Computed values

Compound & Space group & Theory & Remark & Magnetization M [μ_B/atom] \\
\hline
trigonal AgSe2Tl & P-31m & DFT (LDA) & it relaxed far from the starting structure & 0.00 \\